Computed values

WC predicts that Mg3ZnSe3Te (Pmm2, No. 25) (remark: doubtful: it includes the strain energy of another functional's geometry) has a formation enthalpy of -0.99 eV/atom.
DFT (r2SCAN) predicts that CdGaAlSe2TeS (P1) (remark: doubtful: it includes the strain energy of another functional's geometry) has a formation enthalpy of -0.79 eV/atom.
PBEsol+D3 predicts that ZnAg2SiTe3S (P1) (remark: doubtful: it includes the strain energy of another functional's geometry) has a formation enthalpy of -0.20 eV/atom.
SOGGA predicts that Sn4Zn2S3Se3 (C2/m, No. 12) (remark: doubtful: it includes the strain energy of another functional's geometry) has a formation enthalpy of -0.40 eV/atom.
SCAN gives Ti6In2O (P-3m1, No. 164) (initial space group P-3m1) (remark: doubtful: it includes the strain energy of another functional's geometry) a formation enthalpy of -0.89 eV/atom.
DFT (r2SCAN) predicts that Ga7AlP4As4 (R3m, No. 160) has a formation enthalpy of -0.50 eV/atom.
vdW-DF-cx gives HfRh5 (Cmmm) (remark: doubtful: it includes the strain energy of another functional's geometry) a formation enthalpy of -0.46 eV/atom.
r2SCAN-L predicts that Ti3ZrBi2P2 (P-6m2) (P3m1 order with 23% unlike pairs) (remark: doubtful: it includes the strain energy of another functional's geometry) has a formation enthalpy of -0.83 eV/atom.
AM05 predicts that Pt3Pd4Ge4 (P3m1, No. 156) (remark: doubtful: it includes the strain energy of another functional's geometry) has a formation enthalpy of -0.32 eV/atom.
MACE-MPA-0 (machine-learned potential) gives Ta5W (P-3m1, No. 164) a formation enthalpy of -0.03 eV/atom.
OFR2 gives Mg4Au8Al3Si (Pm-3m) (remark: doubtful: it includes the strain energy of another functional's geometry) a formation enthalpy of -0.38 eV/atom.
TM gives ThRhAs (P-43m) a formation enthalpy of -0.44 eV/atom.
rSCAN gives MgLi2SnS4 (P-42m, No. 111) (remark: doubtful: it includes the strain energy of another functional's geometry) a formation enthalpy of -1.23 eV/atom.
DFT (PBEsol) gives Hg6S2SeTe3 (P3m1, No. 156) a formation enthalpy of -0.12 eV/atom.
hybrid DFT (HSE06) gives InAl5As3Bi3 (P3m1, No. 156) a formation enthalpy of -0.23 eV/atom.
r2SCAN+D3(BJ) gives Hf3PtS7Se (P3m1, No. 156) a formation enthalpy of -1.50 eV/atom.
hybrid DFT (HSE06) gives NiMn2S4 (C2/m, No. 12) (remark: not the ground state; doubtful: it includes the strain energy of another functional's geometry) a formation enthalpy of -0.31 eV/atom.
DFT (PBEsol) predicts that Hf2Mo (C2/m, No. 12) has a formation enthalpy of -0.05 eV/atom.
DFT (r2SCAN) gives Fe2Ni5Zn (I4/mmm, No. 139) a formation enthalpy of -0.10 eV/atom.
PET-OMat-S (machine-learned potential) predicts that SrN6 (Fddd) has a formation enthalpy of -0.29 eV/atom. Experiment gives it a formation enthalpy of 8.8 kJ/mol (298 K).
BEEF-vdW gives Co3Pt2 (P-3m1, No. 164) (remark: doubtful: it includes the strain energy of another functional's geometry) a formation enthalpy of 0.09 eV/atom.
SCAN gives LiAl2B6 (P6/mmm, No. 191) a formation enthalpy of -0.17 eV/atom.
PET-OMat-S (machine-learned potential) gives CoCu (Amm2, No. 38) a formation enthalpy of 0.11 eV/atom.
SevenNet-0 (machine-learned potential) gives Ge7S3SeTe3 (R3m, No. 160) a formation enthalpy of -0.15 eV/atom.
DFT (r2SCAN) predicts that Hg3PdGa2Al3 (P-62m, No. 189) has a formation enthalpy of 0.00 eV/atom.
DFT (PBEsol) gives W3RuS4 (P-1, No. 2) a formation enthalpy of -0.40 eV/atom.
SevenNet-0 (machine-learned potential) predicts that Ta2V (I4/mmm, No. 139) has a formation enthalpy of -0.02 eV/atom.
hybrid DFT (HSE06) gives BaTaAs2 (P63/mmc, No. 194) (remark: doubtful: it includes the strain energy of another functional's geometry) a formation enthalpy of -0.78 eV/atom.
DFT (PBEsol) predicts that UZr2O6 (C2/m, No. 12) has a formation enthalpy of -3.35 eV/atom.
hybrid DFT (HSE06) gives Pb3Si5C6Ge2 (P3m1, No. 156) (remark: doubtful: it includes the strain energy of another functional's geometry) a formation enthalpy of 0.60 eV/atom.
r2SCAN-L gives TaAg4 (C2/m, No. 12) (remark: doubtful: it includes the strain energy of another functional's geometry) a formation enthalpy of 0.43 eV/atom.
PET-OMat-S (machine-learned potential) gives Ni3Au3Sn2 (Pm, No. 6) a formation enthalpy of -0.05 eV/atom.